1. amorphous InGaZnO4 with 6.9 OH groups/nm², C atom (in C5H8InO3; bonded to H and 2 C) of the adsorbed product of the step O-In(acac)2* + H2O → O-In(OH)(acac)* + Hacac (earlier: In(acac)3 binds at O-H and loses acac as Hacac), surface concentration Γ = 0.86 nm⁻²: r²SCAN on r²SCAN+rVV10 geometries (remark: one small patch, and a learned potential made the glass; the surface is metastable, as it has a lower form; the product may have lower forms) Bader charge of C (ground state) 0.00 e, Bader charge of C (with the core hole, counting its charge) -1.32 e, adsorbate's gain of Bader electrons with the core hole (which overstates the charge transfer) 0.13
2. monoclinic HfO2 (P21/c), La on Hf's site next to interstitial H, net spin 1 μB at charge +1 and 0 μB at charge 0, in a metastable form at charge 0: HSE06 (remark: such barriers missed their lab check, and real ones can be far lower) classical capture barrier from the configuration-coordinate curves (electron capture at charge +1) 1.57 eV
3. Li-Zr co-doped wurtzite GaN with 4.17% Li and 8.33% Zr on the cation sites, zero pressure, one Ga42Zr4Li2N48 SQS: r²SCAN+rVV10 effective coordination number of N 3.9, mean bond length of N 1.959 Å
4. an adlayer of atomic Cl on Si-terminated HfSi(210) (axes b < c < a), 1.07 nm² cell: harmonic free energies on optB88-vdW//rev-vdW-DF2 (remark: not checked against measurements; rough, and ignores reactions; a lower bound, as no denser layer was counted) equilibrium coverage (200 °C, under 10 Pa of Cl2) 9.4 per nm², equilibrium coverage (300 °C, under 10 Pa of Cl2) 9.4 per nm², equilibrium coverage (400 °C, under 10 Pa of Cl2) 9.4 per nm²
5. the reaction Mo(CH2CHCH2)Cp(CO)2* → Mo(CH2CHCH)Cp(CO)2* + H* on Mo(110) precovered with 11.4 H per nm², 1.75 nm² cell: harmonic transition-state theory on r²SCAN+rVV10//rev-vdW-DF2 (remark: the same calculation in rev-vdW-DF2 missed its lab check on clean surfaces' barriers; an adsorbed state may be short-lived; may be too fast, as any rise to the separated fragments isn't counted) log10 of the forward rate constant in s⁻¹ (200 °C) 9.2, log10 of the forward rate constant in s⁻¹ (300 °C) 9.9, log10 of the forward rate constant in s⁻¹ (400 °C) 10.4
6. the aqueous cleavage of the Ge-Te bond of GeH2(OH)-TeGeH3 (a cluster model of GeTe) by H3PO4, 3 further explicit waters, etchant at 1 mol/L, direct path with no adduct: PBE0-D3(BJ)/SMD//B3LYP-D4 (remark: this method missed its lab check) Gibbs energy of the reactant complex relative to the separated reactants (25 °C) 6.9 kJ/mol, Gibbs energy of the product complex relative to the separated reactants (25 °C) 52.9 kJ/mol
7. Ga-La co-doped wurtzite AlN with 16.7% Ga and 16.7% La on the cation sites, zero pressure, one Al32Ga8La8N48 SQS: r²SCAN+rVV10 (remark: the same calculation in HSE06 missed its lab check) computed band gap (counting any defect levels) 2.50 eV
8. gas-phase reaction Al(CH3CH(CH3)O)(N(CH3)2)2 → Al(N(CH3)2)2(CH3CHO) + CH3: a collision-limit estimate on r²SCAN-D4//PBE0-D3(BJ) with Lindemann falloff (remark: not checked against measurements) log10 of an upper bound on the rate constant in s⁻¹ (300 °C, in 100 Pa of N2) -9.6